First-principles data

Calculations on a (110) surface slab of Nb5Pd4As4 (about 7 Å thick, with nickel in place of the outermost palladium) with DFT-PBEsol yield a mean distance to the nearest neighbour of 2.412 Å, a height between the outermost atoms of 5.964 Å and a distance from a replaced site to the nearest atom of the rest of the film of 2.198 Å. Calculations on the tetragonal Hf4Rh3Zn(100) surface (I4/mmm, #139) (film 6.9 angstroms in thickness) with DFT-r2SCAN yield a mean distance to the nearest neighbour of 2.698 Å and a shortest distance between two atoms of 2.592 Å. Calculations on the (100) surface of DyIr2Si2 (I4/mmm) (8.1 Å film) with DFT-PBEsol yield a mean distance to the nearest neighbour of 2.493 Å, a distance between the film's outermost nuclei of 6.366 Å and a shortest distance between two atoms of 2.336 Å. Calculations on the tetragonal Co4Pt5Ni(110) surface (P4/mmm, #123) (film 7.5 angstroms in thickness) with DFT-r2SCAN yield a mean distance to the nearest neighbour of 2.594 Å, a distance between the film's outermost nuclei of 5.708 Å and a shortest distance between two atoms of 2.565 Å. Calculations on the tetragonal ScNbSi(100) surface (P4/nmm, #129) (film 9.6 angstroms in thickness) with DFT-r2SCAN yield a mean distance to the nearest neighbour of 2.709 Å, a distance between the film's outermost nuclei of 7.662 Å and a shortest distance between two atoms of 2.648 Å. Calculations on a sheet of AgCrO3F (C2/m) (2 layers) with HSE06+D3 yield a mean distance to the nearest neighbour of 1.724 Å, a height between the outermost atoms of 12.03 Å and a mean spacing of the layers of 4.950 Å. With DFT-PBEsol, we obtain for the trigonal V4In2CN(10-10) surface (P-3m1, #164) (film 10.3 angstroms in thickness) a mean distance to the nearest neighbour of 2.175 Å, a distance between the film's outermost nuclei of 10.08 Å and a shortest distance between two atoms of 1.881 Å. With DFT-r2SCAN, we obtain for the (110) surface of Co3Cu2Al8 (Cmmm) (6.5 Å film) a mean distance to the nearest neighbour of 2.379 Å, a distance between the film's outermost nuclei of 4.885 Å and a shortest distance between two atoms of 2.305 Å.